Q: What does DFT-r2SCAN give for an In atom (with a share of the trapped electrons; neighbours O at 2.09, 2.17, 2.17, 2.23 and 2.35 Å; nearest metal Ga at 2.73 Å; 4.86 Å from the defect) at interstitial H (charge -1; as a hydroxyl; nearest metals Ga at 2.4 Å, Ga at 2.5 Å, Ga at 2.5 Å, In at 2.9 Å and Ga at 3.2 Å) in amorphous oxide of In and Ga in the atomic ratio 1:2 (remark: not checked against measurements; a learned potential made the glass; metals trap two of the electrons, and in HSE06 such forms are almost never as stable as charge +1; without the cell's charged background, about 0.2 eV higher per unit of positive charge; with the core hole its sign may differ)?
A: The initial-state In 1s core-level binding energy shift relative to the In average in the defect-free film is -0.27 eV and the defect-induced initial-state shift in the In 1s binding energy of the same atom is -0.07 eV.

Task: estimate the DFT-r2SCAN result for ZnSe (F-43m) with Ga on 6.25% of the Zn sites (1.4×10²¹ cm⁻³) (periodic array of neutral dopants, at the undoped r2SCAN lattice, site symmetry -43m) (remark: not checked against measurements).
Answer: avg. NN bond length at the Ga atom 2.567 Å, displacement of the Ga atom from its ideal lattice site 0.00 Å, spin magnetic moment per dopant atom 0.93 Bohr magnetons and average nearest-neighbor distance of the replaced atom in the undoped crystal 2.454 Å

Task: estimate the PBEsol on HSE06 geometries result for a substitutional titanium impurity at the yttrium site ($\mathrm{Ti_{Y}}$) in cubic Y$_{2}$O$_{3}$ (charge +2, spin 1/2, on the Y site with 6 O at a mean 2.28 Å, about C1 symmetry, nucleus: O with 1 Ti at 1.94 Å and 3 Y at 2.41 to 2.51 Å, 2.98 Å from the atom with the most spin).
Answer: isotropic part of the ¹⁷O hyperfine tensor -2.93 MHz, ¹⁷O anisotropic HFCC A$_{aniso}$ (A∥ = A$_{iso}$ + 2A_aniso) -6.72 MHz, nuclear quadrupole coupling constant of ¹⁷O 1.77 MHz and Voronoi atomic spin population ρ 0.043 electrons

Task: estimate the ωB97M-V//ωB97X-D3(BJ) result for the gas-phase protolysis Co(EtCp)2 + CH3OH → Co(CH3O)(EtCp) + EtCpH (EtCpH: 1-ethylcyclopentadiene).
Answer: Eckart tunneling factor at the highest transition state at 100 °C, quartet path 1, Eckart tunneling factor at the highest transition state at 200 °C, quartet path 1, Eckart tunneling factor at the highest transition state at 300 °C, quartet path 1 and Eckart tunneling factor at the highest transition state at 400 °C, quartet path 1

Q: What does ωB97M-V/SMD//B3LYP-D4 give for the intermediate in the aqueous cleavage of the Si-O bond of SiF-O at a corner of the prism Si6O9, on the edge between its two triangles, whose other corners bear H (a cluster model of SiO2) by HF with H3O⁺ (3 further explicit waters, etchant at 1 mol/L, its parts already together, associative path; at this point: adduct)?
A: The Si-O Wiberg bond order (bond to the leaving group) is 0.66, the intrinsic atomic orbital (IAO) charge on the Si center is 1.96 e and the partial charge on the leaving oxygen from intrinsic atomic orbital analysis is -1.00 e.

Q: What does DFT-HSE06 give for the nitrogen vacancy with an added hydrogen atom near the interface of Si$_{3}$N$_{4}$ deposited on the polar faces of GaN (6.0 Å inside GaN from interface 2, Si$_{3}$N$_{4}$/GaN on the (000-1) N face) (remark: one site in one model; the passivant doesn't stay bonded at the defect)?
A: The total spin moment in charge state +2 is 0.00 Bohr magnetons and the intrinsic atomic orbital charge, H atom, q = +2 is -0.17 e.

Task: estimate the r²SCAN+rVV10 result for a C atom (in C6H5CoO; bonded to H, 2 C and Co, and to Cu of the surface; one of 2 alike) of the adsorbed product of the step CoCp(CO)2 → Co(C5H5)(CO)* + CO* on clean Cu(110) (adsorption density 0.93 nm⁻²) (remark: the product may have lower forms).
Answer: C-H bond distance 1.09 Å, shortest C–C bond length 1.42 Å, largest bonded C–C distance 1.45 Å, C-Co bond distance 2.17 Å, bond length between adsorbate C and surface Cu 2.25 Å and height z (z = 0 at the top heavy atom of the adsorbate-free surface) 2.2 Å

Q: What does HISS give for interstitial hydrogen near the Si(001)/SiO$_{2}$ interface (model 2) (1.2 Å into the Si from interface 1, bonded to 2 Si at charge +1, bonded to 1 O at charge -1) (remark: one site in one model; the same calculation in HSE06 missed its lab check)?
A: The energy of the +1/0 charge transition level above the valence-band maximum of silicon is 0.68 eV.

Q: What does HSE06 on r²SCAN geometries give for a Ga atom (bonded to 4 O; 3.12 Å from the defect) at an O vacancy holding two H (charge +2; as one H on metal and a hydroxyl; the missing O was bonded to 1 Ga and 3 Zn; nearest metals Zn at 1.8 Å, Zn at 1.9 Å, Ga at 2.2 Å, Zn at 2.9 Å and Ga at 3.3 Å) in amorphous oxide with a metal composition of In:Ga:Zn = 1:3:2 (remark: such values missed their lab check; a learned potential made the glass)?
A: The ⁷¹Ga C_Q is 11.6 MHz.

Task: estimate the r²SCAN+rVV10 result for the etch reaction MnCl2(s) + PF3(g) → MnCl2(PF3)(g) of bulk solid MnCl$_{2}$ (R-3m).
Answer: energy change of the overall reaction per etched atom 1.93 eV

Q: What does transition-state theory on r²SCAN+rVV10 give for the etch step (*N)3SiF + HCl(g) → (*N)2SiClF + *NH (HCl breaking the Si-N back bond) on a-Si$_{3}$N$_{4}$ (NH$_{2}$ areal density = 4.3 nm⁻², NH areal density = 4.3 nm⁻²) (Si site, starting coordination 1 F (1.60 Å) + 3 N (1.73, 1.76, 1.78 Å), rupture of the 1.73 Å bond, lateral cell area 1.16 nm²) (remark: this method missed its lab check on barriers; a higher saddle may lie on the way; a lower path may exist; its edge-sharing tetrahedra may be unusually reactive; one patch of a glass that a learned potential made; one site of one small amorphous model; the surface is metastable, as it has a lower form)?
A: The base-10 logarithm of the reaction rate in s⁻¹ per unoccupied site, starting from the gaseous reactant at 1 Torr and 250 °C is -4.3 and the base-10 logarithm of the reaction rate in s⁻¹ per unoccupied site, starting from the gaseous reactant at 1 Torr and 600 °C is -1.7.

Q: What does PBE0-D3(BJ) on r²SCAN+rVV10 geometries give for the reaction Na-O + NH3 → Na-NH2 + H-O of one molecule with one Na-O bond in amorphous Na2Si2O5 (at one 2.2 Å bond picked for a low transition state and for a low product, with the attacked Na bonded to 3 O, and the leaving O to 1 Si and 2 Na at angles of 87° and 145° to the bond) (remark: a learned potential made the glass)?
A: The theoretical E$_{g}$ (Γ point, unreacted cell without the molecule) is 5.85 eV, the theoretical HOMO–LUMO gap of the reactant-complex cell at Γ is 5.87 eV, the theoretical Γ-point band gap of the cell at the transition state is 4.60 eV and the theoretical HOMO–LUMO gap of the product cell at Γ is 4.58 eV.

Q: What does r²SCAN ΔSCF on r²SCAN+rVV10 geometries give for a C atom (in C5HF6O2; bonded to O and 2 C; one of 2 alike) of reacted hexafluoroacetylacetone (enol) (split into C5HF6O2 (on Hf) and H (on O)) on HfO$_{2}$(-111) (monoclinic, hydroxylated, 2.3 terminal OH + 2.3 bridging OH + 2.3 H$_{2}$O per nm²) (adsorption density 0.76 nm⁻²) (remark: not checked against measurements; other products may be lower; less sure, as electrons probably drifted into a level that the hole pulls down)?
A: The core-level C 1s binding-energy shift (relative to C bonded to O and 2 C in gaseous Hhfac, a mean over 2 such atoms) is -1.95 eV and the final-state (screening) part of the C 1s shift (relative to C bonded to O and 2 C in gaseous Hhfac, a mean over 2 such atoms) is -1.30 eV.

Task: estimate the ωB97M-V//r²SCAN+rVV10 with a CCSD(T) cluster correction result for the reaction Ga(CH3)2* + H* → GaCH3* + CH4(g) (elimination from an adsorbed fragment; the group's CH3 leaves with the other site's H) at the two atoms of one dimer (Ge-Ga(CH3)2 and Ge-H) on otherwise hydrogen-covered germanium (001)-(2×1) surface (2.56 nm² simulation cell) (remark: not checked against measurements).
Answer: energy change of reaction, final state = separated products 0.75 eV, reaction energy to the adsorbed products, before desorption 0.57 eV and energy required to desorb the gaseous product 0.19 eV

Task: estimate the PBEsol on HSE06 geometries result for a germanium–zirconium defect pair ($\mathrm{Ge_{Al}}$–$\mathrm{Zr_{Al}}$) in wurtzite AlN (charge -1, spin 1/2, about Cs symmetry, nucleus: Al with 4 N at 1.87 to 1.90 Å, 3.01 Å from the atom with the most spin, mean of 2 alike).
Answer: ²⁷Al quadrupolar coupling constant -2.74 MHz and Voronoi atomic spin population ρ 0.029 electrons

Task: estimate the DFT-HSE06 result for a fluorine–indium defect pair ($\mathrm{F_{O}}$–$\mathrm{In_{Sn}}$) in rutile SnO$_{2}$ (charge +1, spin 1/2, about Cs symmetry, nucleus: Sn with 6 O at 2.05 to 2.08 Å, 4.87 Å from the atom with the most spin, mean of 2 alike) (remark: the isotropic part lacks core polarization).
Answer: Fermi contact term of the ¹¹⁹Sn hyperfine interaction 13.8 MHz and anisotropic part (A∥ − a)/2 of the ¹¹⁹Sn hyperfine interaction -0.79 MHz